Q: What does r²SCAN give for Nb3GaC (space group No. 63)?
A: The density is 8.05 g/cm³, the energy above competing phases is -26 meV/atom, the cohesive energy is 6.53 eV/atom and the states at Fermi level is 0.46 per eV per atom.